{"formula": "MnTaSe5", "sg": "P21/m, monoclinic", "xc": "r2SCAN+rVV10", "remark": "not the ground state", "density ρ [g/cm3]": 6.818, "mean distance to the closest neighbouring atom [angstrom]": 2.513, "cell parameter a [angstrom]": 9.151, "unit-cell parameter b [angstrom]": 3.542, "unit-cell edge length c [angstrom]": 10.48, "lattice parameter β (conventional cell) [deg]": 115.3}
{"formula": "wolframite-type manganese(II) molybdate", "xc": "r²SCAN", "remark": "not the ground state", "density ρ [g/cm3]": 5.284, "mean distance to the closest neighbouring atom [angstrom]": 1.873, "cell parameter a [angstrom]": 4.757, "unit-cell parameter b [angstrom]": 5.731, "unit-cell edge length c [angstrom]": 4.955, "lattice parameter β (conventional cell) [deg]": 90.58, "lab value": "MnMoO4 (monoclinic, C2/m): density = 4.05 g/cm³ (298 K)"}
{"formula": "Pb2SiC", "sg": "R3m", "xc": "r²SCAN", "density ρ [g/cm3]": 8.668, "mean distance to the closest neighbouring atom [angstrom]": 2.382, "cell parameter a [angstrom]": 3.379, "unit-cell edge length c [angstrom]": 52.83, "⟨d_NN⟩ (Pb site, 4-fold coordination) [angstrom]": 3.011}
{"formula": "Sn2NbSe3Te3", "sg": "P3m1", "xc": "r2SCAN+rVV10", "density ρ [g/cm3]": 6.292, "mean distance to the closest neighbouring atom [angstrom]": 2.782, "cell parameter a [angstrom]": 3.848, "unit-cell edge length c [angstrom]": 19.56, "⟨d_NN⟩ (Sn site, 6-fold coordination) [angstrom]": 2.812}
{"formula": "Pd2Ag3Ti3", "sg": "R-3m, rhombohedral", "xc": "r²SCAN", "density ρ [g/cm3]": 8.611, "mean distance to the closest neighbouring atom [angstrom]": 2.846, "cell parameter a [angstrom]": 5.692, "unit-cell edge length c [angstrom]": 14.02, "⟨d_NN⟩ (Pd site, 12-fold coordination) [angstrom]": 2.851}
{"formula": "Ag3AuZn", "sg": "P1, triclinic", "xc": "r²SCAN", "density ρ [g/cm3]": 11.65, "mean distance to the closest neighbouring atom [angstrom]": 2.785, "unit-cell parameter b [angstrom]": 6.520}
{"formula": "Ni12MnFe3", "sg": "P4/mmm, tetragonal", "xc": "r²SCAN", "density ρ [g/cm3]": 8.797, "mean distance to the closest neighbouring atom [angstrom]": 2.475, "cell parameter a [angstrom]": 3.523, "unit-cell edge length c [angstrom]": 14.09, "⟨d_NN⟩ (Mn site, 12-fold coordination) [angstrom]": 2.513}
{"formula": "ZnAlSbS", "sg": "R3m", "xc": "r²SCAN", "density ρ [g/cm3]": 4.135, "mean distance to the closest neighbouring atom [angstrom]": 2.423, "cell parameter a [angstrom]": 4.152, "unit-cell edge length c [angstrom]": 19.86, "⟨d_NN⟩ (Zn site, 4-fold coordination) [angstrom]": 2.532}
{"formula": "SC16 gallium monoarsenide", "case": "+0.8% (001) biaxial strain", "xc": "r²SCAN", "density ρ [g/cm3]": 5.631, "mean distance to the closest neighbouring atom [angstrom]": 2.417, "shortest Ga–neighbor distance in the first coordination shell [angstrom]": 2.417, "longest Ga bond length in the first coordination shell [angstrom]": 2.528, "strain along the (001) plane normal [%]": -0.440, "lab value": "unstrained GaAs (F-43m): density = 5.3169 g/cm³ (single crystal, 298 K)"}
{"formula": "InCsTe", "sg": "Cmcm, orthorhombic", "xc": "r²SCAN", "density ρ [g/cm3]": 4.826, "mean distance to the closest neighbouring atom [angstrom]": 3.257, "cell parameter a [angstrom]": 4.587, "unit-cell parameter b [angstrom]": 19.97, "unit-cell edge length c [angstrom]": 5.640, "⟨d_NN⟩ (Cs site, 8-fold coordination) [angstrom]": 3.930}
{"formula": "Au2BaSiS3Se", "sg": "P1, triclinic", "xc": "r²SCAN", "density ρ [g/cm3]": 5.972, "mean distance to the closest neighbouring atom [angstrom]": 2.352, "cell parameter a [angstrom]": 6.350, "unit-cell edge length c [angstrom]": 6.506, "⟨d_NN⟩ (Au site, 5-fold coordination) [angstrom]": 2.813}
{"formula": "NiCo4RuNb4", "sg": "P4/mmm, tetragonal", "xc": "PBEsol", "density ρ [g/cm3]": 9.421, "mean distance to the closest neighbouring atom [angstrom]": 2.584, "cell parameter a [angstrom]": 3.067, "unit-cell edge length c [angstrom]": 14.38, "⟨d_NN⟩ (Nb site, 14-fold coordination) [angstrom]": 2.803}
{"formula": "scandium(III) fluoride (ScF3)", "sg": "Pm-3m, cubic", "case": "-1% axial strain in the [110] direction", "xc": "PBEsol", "density ρ [g/cm3]": 2.599, "mean distance to the closest neighbouring atom [angstrom]": 2.012, "shortest Sc–neighbor distance in the first coordination shell [angstrom]": 2.011, "longest Sc bond length in the first coordination shell [angstrom]": 2.014, "mean lateral strain ε_lat [%]": 0.390, "lab value": "unstrained ScF3 (Pm-3m): density = 2.5 g/cm³"}
{"formula": "Fe2NbBa3S9", "sg": "P-3m1, trigonal", "xc": "r²SCAN", "density ρ [g/cm3]": 4.505, "mean distance to the closest neighbouring atom [angstrom]": 2.597, "cell parameter a [angstrom]": 6.783, "unit-cell edge length c [angstrom]": 8.373, "⟨d_NN⟩ (Ba site, 12-fold coordination) [angstrom]": 3.400}
{"formula": "InB5N3P3", "sg": "Cm", "xc": "r²SCAN", "density ρ [g/cm3]": 3.716, "mean distance to the closest neighbouring atom [angstrom]": 1.706, "cell parameter a [angstrom]": 12.38, "unit-cell parameter b [angstrom]": 2.611, "unit-cell edge length c [angstrom]": 8.398, "lattice parameter β (conventional cell) [deg]": 90.15}
{"formula": "HgMg5Se3Te3", "sg": "P3m1, trigonal", "xc": "PBEsol", "density ρ [g/cm3]": 4.340, "mean distance to the closest neighbouring atom [angstrom]": 2.644, "cell parameter a [angstrom]": 4.406, "unit-cell edge length c [angstrom]": 21.43, "⟨d_NN⟩ (Mg site, 4-fold coordination) [angstrom]": 2.691}
{"formula": "cadmium silicon diarsenide (CdSiAs2)", "sg": "Cm, monoclinic", "xc": "PBEsol", "density ρ [g/cm3]": 4.912, "mean distance to the closest neighbouring atom [angstrom]": 2.407, "lab value": "CdSiAs2 (chalcopyrite, I-42d): density = 5.12 g/cm³ (from lattice constants)"}
{"formula": "Mo2WO8", "sg": "C2/m, monoclinic", "xc": "PBEsol", "density ρ [g/cm3]": 4.805, "mean distance to the closest neighbouring atom [angstrom]": 1.790, "cell parameter a [angstrom]": 9.780, "unit-cell parameter b [angstrom]": 5.640, "unit-cell edge length c [angstrom]": 6.312, "lattice parameter β (conventional cell) [deg]": 90.12}
{"formula": "calcium wolframate (CaWO4)", "sg": "R-3m, rhombohedral", "xc": "PBEsol", "density ρ [g/cm3]": 7.198, "mean distance to the closest neighbouring atom [angstrom]": 2.028, "cell parameter a [angstrom]": 3.640, "unit-cell edge length c [angstrom]": 17.37, "⟨d_NN⟩ (W site, 2-fold coordination) [angstrom]": 1.867, "lab value": "CaWO4 (scheelite, I41/a): density = 6.1 g/cm³ (single crystal)"}
{"formula": "EuAgSF", "sg": "P4/nmm", "xc": "PBEsol", "density ρ [g/cm3]": 7.404, "mean distance to the closest neighbouring atom [angstrom]": 2.573, "cell parameter a [angstrom]": 3.956, "unit-cell edge length c [angstrom]": 8.910, "⟨d_NN⟩ (S site, 4-fold coordination) [angstrom]": 2.682}
{"formula": "Ir7Ge2Si2", "sg": "P3m1, trigonal", "xc": "r²SCAN", "density ρ [g/cm3]": 15.37, "mean distance to the closest neighbouring atom [angstrom]": 2.447, "cell parameter a [angstrom]": 4.070, "unit-cell edge length c [angstrom]": 11.65, "Ir-site bond distance averaged over the first neighbor shell [angstrom]": 2.774}
{"formula": "Pt5Ta", "sg": "P-62m, hexagonal", "xc": "r²SCAN", "density ρ [g/cm3]": 20.56, "mean distance to the closest neighbouring atom [angstrom]": 2.793, "cell parameter a [angstrom]": 4.870, "unit-cell edge length c [angstrom]": 4.547, "⟨d_NN⟩ (Ta site, 12-fold coordination) [angstrom]": 2.805}
{"formula": "AlCu2BS4", "sg": "P1, triclinic", "xc": "HSE06", "density ρ [g/cm3]": 3.727, "mean distance to the closest neighbouring atom [angstrom]": 2.055, "cell parameter a [angstrom]": 6.216, "unit-cell parameter b [angstrom]": 6.218, "unit-cell edge length c [angstrom]": 7.173}
{"formula": "PbIn2HgI3Cl", "sg": "P-1, triclinic", "case": "P1 configuration, 47% heteroatomic pairs", "xc": "r²SCAN", "density ρ [g/cm3]": 5.875, "mean distance to the closest neighbouring atom [angstrom]": 3.139, "cell parameter a [angstrom]": 7.225, "unit-cell parameter b [angstrom]": 9.112, "unit-cell edge length c [angstrom]": 10.27}